Simulation summary

AlMgBO$_4$ in Pnma
functional: r²SCAN+rVV10
phonon thermal conductivity κ$_{ph}$ in the direction where it is highest, from the Boltzmann equation with r2SCAN at 300 K: 25.02 W m⁻¹ K⁻¹

BeCd$_4$Se$_5$ in I-4
functional: r²SCAN+rVV10
ΔH$_f$: -0.76 eV per atom

In1 Pr4 Te3 in Pm3̄m
functional: r²SCAN+rVV10
ρ: 6.72 g/cm3
density of states at the Fermi energy: 0.32 per eV per atom

Pd$_4$Fe in I4/m
functional: DFT-r2SCAN
magnetization M: 0.92 μB per atom